Simulation summary

* WF6 adsorbed on GaN(0001), with H on three in four of the top Ga atoms, coverage 0.95 per nm², intact: RPBE-D3//r²SCAN+rVV10 (remark: not checked against measurements; the slab has an unscreened polarization field; a bond of the surface opens) adsorption energy (negative if bound) -0.42 eV
* α-quartz SiO2 (P3221), Hf on Si's site next to Hf on Si's site, charge +1, spin 1/2, about C1 symmetry, nucleus: O with 1 Si at 1.62 Å and 1 Hf at 1.93 Å, 2.47 Å from the atom with the most spin: DD-PBE0 on HSE06 geometries isotropic hyperfine parameter a for ¹⁷O -20.7 MHz, anisotropic ¹⁷O hyperfine coupling constant b (A∥ = a + 2b) -9.02 MHz, C$_Q$(¹⁷O) -2.88 MHz, net spin within the atom's Voronoi cell 0.047 electrons
* a shorted capacitor of polar (Pca21) Hf0.5Zr0.5O2 (001) between Mo(110) electrodes, 8 cation planes thick, ordered alloy, at +1% biaxial strain, bcc Mo strained to fit the film, abrupt single-domain model, polarization counted from cubic fluorite: RPBE on r²SCAN+rVV10 geometries (remark: not checked against measurements) electric field across the film thickness (negative when opposing the polarisation) -1.0 MV/cm
* polar orthorhombic (Pca21) ZrO2 with Ca on 6.25% of the cation sites and compensating vacancies on 3.12% of the O sites, (001) film at +2% biaxial strain, one quasi-random Zr30Ca2O62 cell, single domain, axis 1 the long one and 3 along the polarization as counted from fluorite: DFT-PBEsol (remark: not checked against measurements; the polar phase is strongly distorted; functionals disagree widely) piezoelectric tensor component e$_{33}$ -1.38 C/m2
* tetragonal barium titanate (P4mm), substitutional Bi impurity at the Ba site: DFT-r2SCAN (remark: the perfect host is probably unstable at 0 K) nearest-neighbour Bi–O distance, charge state +1 2.26 angstrom, off-centre displacement of the Bi atom at charge +1 0.57 angstrom
* GaP (gallium phosphide), substitutional Te impurity at the P site adjacent to a missing Ga atom, charge -1, spin 1/2, about Cs symmetry, nucleus: P with 3 Ga at 2.35 Å, with the most spin: PBEsol on HSE06 geometries net spin within the atom's Voronoi cell 0.449 electrons
* gas-phase dissociation MgCp(NEt2)⁺ → Mg(NEt2) + Cp⁺: ωB97M-V//ωB97X-D3(BJ) (remark: not checked against measurements) fragmentation energy at 0 K 5.28 eV
* gas-phase ligand exchange between Rh(CH$_2$CHCH$_2$)$_3$ and TiCl$_4$ to form Rh(CH$_2$CHCH$_2$)$_2$Cl and Ti(CH$_2$CHCH$_2$)Cl$_3$: ωB97M-V//ωB97X-D3(BJ) quantum tunnelling correction factor at 100 °C from the Eckart model for the highest transition state 1, quantum tunnelling correction factor at 200 °C from the Eckart model for the highest transition state 1, quantum tunnelling correction factor at 300 °C from the Eckart model for the highest transition state 1, quantum tunnelling correction factor at 400 °C from the Eckart model for the highest transition state 1
* H-passivated Si$_{0.5}$Ge$_{0.5}$(100)-2×1 surface with one H atom per dimer atom, band of the scissor of CH2 bonded to C and N (mixed with the antisymmetric deformation of CH3 bonded to C; 2 modes per cell) at the reacting site after the step Si-H* + Hf(NEtMe)4 → Si-Hf(NEtMe)3* + HNEtMe, 1.2 nm² cell: DFT-PBEsol (remark: one random arrangement of the alloy; the product may have lower forms) intensity-weighted mean harmonic frequency 1391 cm^-1
* reaction C2* → 2 C* on Ru/Si-terminated CsCl-type RuSi(110) precovered with 12.3 Si per nm², 0.97 nm² cell: RPBE//rev-vdW-DF2 (remark: the saddle has no imaginary mode on a rigid slab; the clean surface's value is doubtful) E$_{TS}$(covered) − E$_{TS}$(clean), both relative to the gas phase -0.44 eV
* hydroxylated wurtzite ZnO(0001), with 5.6 bridging OH per nm², ordered monolayer of the aminosilane C12H29NSi (O-H* + R-SiMe2(NMe2) → O-SiMe2R* + HNMe2, R = octyl), 2.77 molecules per nm², 1 per cell: optB88-vdW on rev-vdW-DF2 geometries (remark: this kind of calculation missed its lab check; the polar slab has an unscreened field; such changes were mostly too negative) ΔWF upon coating (vacuum-level offset, band bending not included) 0.76 eV
* Pt2Al3 (P-3m1): PBEsol on rescaled r²SCAN geometries bulk density of states at the Fermi energy 0.176 states/(eV atom)
* gaseous PdF(acac), name: (acetylacetonato)fluoropalladium: PBE0-D3(BJ)//ωB97X-D3(BJ) (remark: not checked against measurements) ionization energy without geometry relaxation 8.85 eV, IE_ad 8.66 eV, EA_v 1.57 eV, electron affinity (adiabatic) 2.13 eV, vertical detachment energy (VDE) of the anion 2.91 eV
* CO adsorbate on the Si-terminated (011) surface of PtSi (axis setting b < a < c) precovered with 5.1 Cl atoms per nm², 1.58 nm² cell: rev-vdW-DF2 smallest bond length between C of the adsorbate and Pt of the surface 1.96 angstrom, d(C–O) in the adsorbate 1.14 angstrom
* a-InGaZnO (In:Ga:Zn = 1:2:1), O vacancy holding two H (charge +2): DFT-r2SCAN (remark: not checked against measurements; a learned potential made the glass; without the cell's charged background, about 0.2 eV higher per unit of positive charge; with the core hole its sign may differ; some sites include a lasting rearrangement of the glass) initial-state ΔE$_B$(O 1s) (mean for non-hydroxyl O within 4 Å of the defect, referenced to the same atoms in the defect-free cell, averaged over 8 sites) 0.19 eV, ΔBE(O 1s) (initial state, with defect minus without for the same atoms, mean over non-OH O at r ≤ 4 Å from the defect, min over 8 sites) 0.07 eV, ΔBE(O 1s) (initial state, with defect minus without for the same atoms, mean over non-OH O at r ≤ 4 Å from the defect, max over 8 sites) 0.36 eV
* layered hexagonal (held flat) AlN with Be on 4.17% of the cation sites and Ge on 4.17% of the cation sites, stress-free, one quasi-random Al44Be2Ge2N48 cell: r²SCAN+rVV10 V/N$_{cation}$ 19.31 Å3, c-to-a ratio 1.274
* ordered Ga$_{0.875}$Al$_{0.125}$As (F$\bar{4}$3m), O in an interstitial position, an ordered alloy: r²SCAN with HSE06 band edges (remark: a lower state may be missing; a further charge may be stable; a charge may not be stable) highest stable defect charge state 0.00 e, lowest stable charge state q -2 e
* amorphous In-Ga-Zn oxide (In:Ga:Zn = 2:3:1), O atom (bonded to 2 In, 1 Ga and 1 Zn; 3.05 Å from the defect) at interstitial H (charge -1; as H on metal; nearest metals In at 1.8 Å, Ga at 1.9 Å, In at 2.5 Å, Zn at 2.6 Å and In at 3.2 Å): DFT-r2SCAN (remark: not checked against measurements; a learned potential made the glass; usually not the lowest form at this charge; without the cell's charged background, about 0.2 eV higher per unit of positive charge; with the core hole its sign may differ) O 1s binding energy shift in the initial-state approximation, relative to the O mean in the pristine film -0.32 eV, initial-state O 1s core-level shift (CLS) from the same atom's binding energy in the pristine structure -0.16 eV
* bare (0001)-oriented Ru, band of the skeletal bend at N bonded to two C and two Ru (mixed with the antisymmetric Ru-N stretch of N bonded to two C and two Ru; skeletal bend at Ru bonded to N and 9 Ru; the lower in wavenumber of 2 such; one mode per cell) at the reacting site after the step SiMe3* → SiMe2* + Me* (earlier: SiMe3(NMe2) dissociates at its bond to NMe2), 1.0 nm² cell: rev-vdW-DF2 (remark: not checked against measurements; the product may have lower forms) infrared intensity I$_⊥$ (per cell, field perpendicular to the surface plane) 0.0 km/mol
* monoclinic hafnium oxide (P2$_1$/c), substitutional F impurity at the O site adjacent to a substitutional Ti impurity at the Hf site, charge 0, spin 1/2, on the O site with 3 Hf at a mean 2.08 Å, about C1 symmetry, nucleus: F with 2 Hf at 2.12 to 2.24 Å and 1 Ti at 2.21 Å, part of the defect, 2.21 Å from the atom with the most spin: DFT-HSE06 (remark: in a test radical the isotropic part was over 25% off the all-electron value) smallest-magnitude principal value of the ¹⁹F hyperfine tensor -9.84 MHz, intermediate-magnitude principal value of the ¹⁹F hyperfine tensor -13.1 MHz, principal value of A(¹⁹F) with the largest magnitude 24.6 MHz, core contribution to the ¹⁹F Fermi-contact hyperfine coupling -4.81 MHz
* nitrided SiO2 on the polar faces of 4H-SiC, added F atom (bonded to 1 Si at 1.60 Å; 0.8 Å into the amorphous SiO2 from the interface at the Si face (0001) of 4H-SiC) at a Si dangling bond (backed by three C) with added F (charge 0; at the interface at the Si face (0001) of 4H-SiC) in a stack: r²SCAN ΔSCF on HSE06 geometries (remark: atoms' shifts narrowly missed their lab check; one small model of the interface) F 1s BE (vs. 4H-SiC VBM, calibrated to one measured line) 684.64 eV
* 4H-SiC(0001) with a single hydrogen atom chemisorbed on each first-layer Si atom, etch step (*C)3SiH + H2O2(g) → (*C)2SiH(OH) + *C(OH) (H2O2 breaking the Si-C back bond), 0.98 nm² cell: RPBE//r²SCAN+rVV10 (remark: not checked against measurements; on the hexagonally stacked one of this polytype's two terraces; other bonds change too) reaction energy from separated reactants to product 0.88 eV
* SiO2 on the polar faces of GaN, N atom (bonded to 4 Ga at 1.87 to 1.98 Å; 2.0 Å from the defect's centre; 1.6 Å into the GaN from the interface at the Ga face (0001) of GaN) at a Ga dangling bond (backed by three N) (charge 0; spin moment 1 μB; 0.7 Å into the GaN from the interface at the Ga face (0001) of GaN) in a stack: HSE06 ΔSCF (remark: atoms' shifts narrowly missed their lab check; one small model of the interface; the mean of any spin-split line) N 1s binding energy shift referenced to the average in the interior of defect-free GaN -0.61 eV
* Ge–N bond cleavage in GeF$_3$-NHGe(OH)$_3$ (a cluster model of an oxidized germanium nitride surface) by HCl in aqueous solution, 3 further explicit waters, etchant at 1 mol/L, its parts already together, associative path: LC-ωPBE-D3(BJ)/SMD//B3LYP-D4 (remark: this method missed its lab check; rough, as its top isn't a saddle) Gibbs free energy barrier at 25 °C (largest rise from the reactants or any preceding minimum) 51.5 kJ/mol, log10 of the reaction rate per bond in 1/s from the Eyring equation at 25 °C with the preassociated etchant complex at 1 M 3.8